{"compound": "As₂BeSi", "space_group": "P4̄m2, #115", "system": "hydrogen interstitial defect", "method": "the study of a defect (r2SCAN, against HSE06's band edges)", "defect formation energy for a midgap Fermi level, minimized over the allowed atomic chemical potentials [eV]": 2.02}
{"compound": "AgScCl4", "space_group": "Cmmm", "system": "Mg on Sc's site", "method": "the study of a defect (r2SCAN, against HSE06's band edges, with one trapped carrier's self-interaction removed)", "defect formation energy for a midgap Fermi level, minimized over the allowed atomic chemical potentials [eV]": -0.07}
{"compound": "AsGa₃₆N₃₅", "space_group": "P3m1, #156", "system": "hydrogen interstitial defect", "method": "the study of a defect (r2SCAN, against HSE06's band edges)", "defect formation energy for a midgap Fermi level, minimized over the allowed atomic chemical potentials [eV]": 1.81}
{"compound": "BeCN₂", "space_group": "P2₁/c, #14", "system": "copper interstitial defect", "method": "the study of a defect (r2SCAN, against HSE06's band edges)", "defect formation energy for a midgap Fermi level, minimized over the allowed atomic chemical potentials [eV]": 2.61, "Cu_i formation energy (EF at midgap, elemental Cu reference) [eV]": 2.61}
{"compound": "Cu2GaAlTe4", "space_group": "I-4", "system": "interstitial H", "method": "the study of a defect (r2SCAN+rVV10, against HSE06's band edges)", "defect formation energy for a midgap Fermi level, minimized over the allowed atomic chemical potentials [eV]": 1.77}
{"compound": "InAlO3", "space_group": "R-3", "system": "interstitial H", "method": "the study of a defect (r2SCAN, against HSE06's band edges)", "defect formation energy for a midgap Fermi level, minimized over the allowed atomic chemical potentials [eV]": 0.30}
{"compound": "Al₂SeTe₂", "space_group": "Cc, #9", "system": "magnesium-for-aluminum substitution", "method": "the study of a defect (r2SCAN+rVV10, against HSE06's band edges, with one trapped carrier's self-interaction removed)", "defect formation energy for a midgap Fermi level, minimized over the allowed atomic chemical potentials [eV]": 0.31}
{"compound": "Be3B7N7Te3", "space_group": "P-3", "system": "interstitial H", "method": "the study of a defect (r2SCAN+rVV10, against HSE06's band edges)", "defect formation energy for a midgap Fermi level, minimized over the allowed atomic chemical potentials [eV]": 1.74}
{"compound": "CaB₅C₂N₂H₃", "space_group": "Cmc2₁, #36", "system": "beryllium-for-boron substitution", "method": "the study of a defect (r2SCAN, against HSE06's band edges)", "defect formation energy for a midgap Fermi level, minimized over the allowed atomic chemical potentials [eV]": 0.69}
{"compound": "BPH", "space_group": "Cm", "system": "Si on P's site", "method": "the study of a defect (r2SCAN+rVV10, against HSE06's band edges)", "defect formation energy for a midgap Fermi level, minimized over the allowed atomic chemical potentials [eV]": 0.29}
{"compound": "AgHgITe", "space_group": "Pmma, #51", "system": "hydrogen interstitial defect", "method": "the study of a defect (r2SCAN, against HSE06's band edges)", "defect formation energy for a midgap Fermi level, minimized over the allowed atomic chemical potentials [eV]": 1.70}
{"compound": "Li2Ca2Sn2Te5", "space_group": "P-3m1", "system": "interstitial H", "method": "the study of a defect (r2SCAN+rVV10, against HSE06's band edges)", "defect formation energy for a midgap Fermi level, minimized over the allowed atomic chemical potentials [eV]": 1.61}